DFT results

With r2SCAN with HSE06 band edges, we obtain for S on O's site in β-Ga2O3 (space group C2/m) (on the 4i site with 3 Ga neighbours at a mean 1.91 Å) (remark: the host's gap may be too narrow) an E(+2/0) - E_VBM of 1.47 eV and an E_CBM - E(+2/0) of 2.73 eV.